Computed values

Calculations on interstitial Mn in rhombohedral Bi2Te3 (R-3m) with HSE06 (remark: this charge state isn't settled) yield a nearest-neighbor Mn-Te distance (charge state +2) of 2.91 Å.